[r2SCAN+SOC] strontium metatantalate in P-31m, p-type transport: maximum PF/τ at 300 K = 22 ×10¹⁰ W/(m K² s), maximum PF/τ at 600 K = 33 ×10¹⁰ W/(m K² s), maximum PF/τ at 900 K = 34 ×10¹⁰ W/(m K² s)
[HSE06+SOC] GeSi2O6 in C2/c, conduction-band electrons: maximum PF/τ at 300 K = 3.1 ×10¹⁰ W/(m K² s), maximum PF/τ at 600 K = 8.5 ×10¹⁰ W/(m K² s), maximum PF/τ at 900 K = 15 ×10¹⁰ W/(m K² s)
[r2SCAN+SOC] WO3 in Pnma, holes (remark: The undoped crystal's own electrons and holes change the coefficient by 10 μV/K or more up to 10¹⁹ per cm³ at 900 K, and the second set's often at heavier doping and lower temperature too. Those values hang on the gap, and on giving electrons and holes the same relaxation time. r2SCAN usually makes a gap too narrow. HSE06 gives these bands a gap of 1.95 eV): maximum PF/τ at 300 K = 32 ×10¹⁰ W/(m K² s), maximum PF/τ at 600 K = 62 ×10¹⁰ W/(m K² s), maximum PF/τ at 900 K = 79 ×10¹⁰ W/(m K² s)
[HSE06+SOC] cubic antiperovskite Ca3PN, conduction-band electrons: maximum PF/τ at 300 K = 5.5 ×10¹⁰ W/(m K² s), maximum PF/τ at 600 K = 15 ×10¹⁰ W/(m K² s), maximum PF/τ at 900 K = 28 ×10¹⁰ W/(m K² s)
[r2SCAN+SOC] ordered Ba1.5Sr0.5SiO4 in P-3m1, conduction-band electrons: maximum PF/τ at 300 K = 14 ×10¹⁰ W/(m K² s), maximum PF/τ at 600 K = 35 ×10¹⁰ W/(m K² s), maximum PF/τ at 900 K = 56 ×10¹⁰ W/(m K² s)
[HSE06+SOC] Ruddlesden–Popper Li2SrTa2O7 in I4/mmm, p-type transport: maximum PF/τ at 300 K = 15 ×10¹⁰ W/(m K² s), maximum PF/τ at 600 K = 35 ×10¹⁰ W/(m K² s), maximum PF/τ at 900 K = 50 ×10¹⁰ W/(m K² s)
[r2SCAN+SOC] Y4N2Te2Se in C2/m, electrons (remark: The undoped crystal's own electrons and holes change the coefficient by 10 μV/K or more up to 10¹⁸ per cm³ at 600 K and up to 10¹⁹ at 900 K, and the second set's often at heavier doping and lower temperature too. Those values hang on the gap, and on giving electrons and holes the same relaxation time. r2SCAN usually makes a gap too narrow. HSE06 gives these bands a gap of 1.05 eV): maximum PF/τ at 300 K = 13 ×10¹⁰ W/(m K² s), maximum PF/τ at 600 K = 25 ×10¹⁰ W/(m K² s), maximum PF/τ at 900 K = 32 ×10¹⁰ W/(m K² s)
[HSE06+SOC] Sr2InTaO6 in P21/c, conduction-band electrons: maximum PF/τ at 300 K = 7.7 ×10¹⁰ W/(m K² s), maximum PF/τ at 600 K = 18 ×10¹⁰ W/(m K² s), maximum PF/τ at 900 K = 22 ×10¹⁰ W/(m K² s)
[HSE06+SOC] Na2ZnAlF7 in Imma, electrons: maximum PF/τ at 300 K = 3.1 ×10¹⁰ W/(m K² s), maximum PF/τ at 600 K = 8.7 ×10¹⁰ W/(m K² s), maximum PF/τ at 900 K = 16 ×10¹⁰ W/(m K² s)
[HSE06+SOC] C10H8CdN2O4S in P-421m, conduction-band electrons (remark: The electrons are so heavy that they may hop rather than move in bands, which the calculation assumes): maximum PF/τ at 300 K = 5.2 ×10¹⁰ W/(m K² s), maximum PF/τ at 600 K = 3.8 ×10¹⁰ W/(m K² s), maximum PF/τ at 900 K = 2.7 ×10¹⁰ W/(m K² s)
[r2SCAN+SOC] YScWO6 in P-31c, conduction-band electrons: maximum PF/τ at 300 K = 11 ×10¹⁰ W/(m K² s), maximum PF/τ at 600 K = 12 ×10¹⁰ W/(m K² s), maximum PF/τ at 900 K = 12 ×10¹⁰ W/(m K² s)
[r2SCAN+SOC] ZnBeS2 in Pna21, conduction-band electrons: maximum PF/τ at 300 K = 28 ×10¹⁰ W/(m K² s), maximum PF/τ at 600 K = 66 ×10¹⁰ W/(m K² s), maximum PF/τ at 900 K = 99 ×10¹⁰ W/(m K² s)
[HSE06+SOC] rubidium beryllium borate fluoride in R-3c, conduction-band electrons: peak relaxation-time-normalized power factor at 600 K with S at least 100 μV K⁻¹ in absolute value = 9.5 ×10¹⁰ W/(m K² s)
[r2SCAN+SOC] ordered Mg0.5Zn0.5Se in Pmn21, conduction-band electrons: maximum PF/τ at 300 K = 1.7 ×10¹⁰ W/(m K² s), maximum PF/τ at 600 K = 4.6 ×10¹⁰ W/(m K² s), maximum PF/τ at 900 K = 8.3 ×10¹⁰ W/(m K² s)
[r2SCAN+SOC] NdPdBi in F-43m, p-type transport (remark: The undoped crystal's own electrons and holes change the coefficient by 10 μV/K or more up to 10¹⁹ per cm³ at 300 K, up to 10¹⁹ at 600 K and up to 10²⁰ at 900 K, and the second set's often at heavier doping and lower temperature too. Those values, of which some even have their sign reversed, hang on the gap, and on giving electrons and holes the same relaxation time. In the DFT code and without spin-orbit coupling, HSE06 gives these bands a gap of 0.35 eV): peak relaxation-time-normalized power factor at 900 K with S at least 100 μV K⁻¹ in absolute value = 18 ×10¹⁰ W/(m K² s)
[HSE06+SOC] Mg6Se5S in C2/m, p-type transport: maximum PF/τ at 300 K = 12 ×10¹⁰ W/(m K² s), maximum PF/τ at 600 K = 34 ×10¹⁰ W/(m K² s), maximum PF/τ at 900 K = 55 ×10¹⁰ W/(m K² s)
[r2SCAN+SOC] BaErCuS3 in Cmcm, electrons: maximum PF/τ at 300 K = 3.7 ×10¹⁰ W/(m K² s), maximum PF/τ at 600 K = 10 ×10¹⁰ W/(m K² s), maximum PF/τ at 900 K = 19 ×10¹⁰ W/(m K² s)
[HSE06+SOC] Mg4P6N12Se in I-43m, conduction-band electrons: maximum PF/τ at 300 K = 2.8 ×10¹⁰ W/(m K² s), maximum PF/τ at 600 K = 7.4 ×10¹⁰ W/(m K² s), maximum PF/τ at 900 K = 15 ×10¹⁰ W/(m K² s)
[r2SCAN+SOC] AgCd2AlSe4 in I-42m, p-type transport: maximum PF/τ at 300 K = 19 ×10¹⁰ W/(m K² s), maximum PF/τ at 600 K = 37 ×10¹⁰ W/(m K² s), maximum PF/τ at 900 K = 46 ×10¹⁰ W/(m K² s)
[r2SCAN+SOC] Li3LaBi2 in P-3m1, holes (remark: The undoped crystal's own electrons and holes change the coefficient by 10 μV/K or more up to 10¹⁹ per cm³ at 300 K, up to 10²⁰ at 600 K and up to 10²⁰ at 900 K, and the second set's often at heavier doping and lower temperature too. Those values, of which some even have their sign reversed, hang on the overlap, and on giving electrons and holes the same relaxation time. r2SCAN can close a real gap. HSE06 gives these bands no gap): maximum PF/τ at 300 K = 5.0 ×10¹⁰ W/(m K² s), maximum PF/τ at 600 K = 18 ×10¹⁰ W/(m K² s), maximum PF/τ at 900 K = 39 ×10¹⁰ W/(m K² s)
[r2SCAN+SOC] Sr2ZrGeO6 in Fm-3m, conduction-band electrons: peak relaxation-time-normalized power factor at 300 K with S at least 100 μV K⁻¹ in absolute value = 12 ×10¹⁰ W/(m K² s)
[r2SCAN+SOC] TlTmSe2 in R-3m, p-type transport: maximum PF/τ at 300 K = 2.5 ×10¹⁰ W/(m K² s), maximum PF/τ at 600 K = 6.8 ×10¹⁰ W/(m K² s), maximum PF/τ at 900 K = 12 ×10¹⁰ W/(m K² s)
[HSE06+SOC] AgCuAl2Se4 in I-42m, p-type transport: peak relaxation-time-normalized power factor at 300 K with S at least 100 μV K⁻¹ in absolute value = 9.4 ×10¹⁰ W/(m K² s)
[HSE06+SOC] BiAlAsO6 in P-31c, p-type transport: maximum PF/τ at 300 K = 13 ×10¹⁰ W/(m K² s), maximum PF/τ at 600 K = 9.3 ×10¹⁰ W/(m K² s), maximum PF/τ at 900 K = 5.6 ×10¹⁰ W/(m K² s)